## TiCo2NiSi2 (Pmc21)
PET-OMat-S (machine-learned potential) results
formation energy from the elements: -0.51 eV/atom

## ordered YTa0.5Nb0.5O4 (C2)
AM05 results
calculated direct band gap: 3.950 eV

## PbSnNb2O6 (P4/mmm), biaxially strained by +1.6% in the (100) plane
MACE-MPA-0 (machine-learned potential) results
V/N: 14.2 Å^3/atom

## elpasolite (K2NaAlF6), biaxially strained by +2% in the (111) plane
HSE03 results
calculated band gap E_g: 8.90 eV